DFT results

DFT-PBEsol predicts that KCdCrBr₆ (space group P312) has a volumetric mass density of 3.928 g/cc, an average nearest-neighbor distance of 2.609 Å, a lattice constant a of 6.828 Å, a lattice parameter c of 7.151 Å and a ⟨d⟩ from the K site to its 6 NNs of 3.279 Å.
rVV10 gives C₄H₆Cl₁₀Ge₄ (space group P-1) (-0.5% uniaxial strain parallel to [010]) an atomic volume of 18.9 Å3/atom.